First-principles data

| Formula | Symmetry | Theory | Result |
|---|---|---|---|
| Ag$_{2}$Br$_{8}$NaOs | P2/m | DFT (r2SCAN) | Curie Weiss temperature -75 K |
| FeNi8Pt2 | C2/m | r2SCAN + spin-orbit coupling | orbital moments (spins along [0.30 0 1], Fe) 0.048 μB; orbital moments (spins along [0.30 0 1], Pt) 0.086 μB; orbital moments (spins along [−0.88 0 1], Fe) 0.053 μB; orbital moments (spins along [−0.88 0 1], Pt) 0.095 μB |
| LiPuSe$_{4}$U | Imma | r2SCAN+rVV10 | mean Bader basin volume (Li) 4.4 Å³; mean Bader basin volume (U) 20.9 Å³; mean Bader basin volume (Pu) 21.3 Å³; mean Bader basin volume (Se) 39.1 Å³ |
| IrSe$_{4}$W | Cm | r2SCAN+rVV10 | field gradient Vzz (Ir) 12.2 ×10²¹ V/m²; field gradient's asymmetry (Ir) 0.13; quadrupole coupling size (Ir) 240 MHz; highest NQR line (Ir) 120 MHz |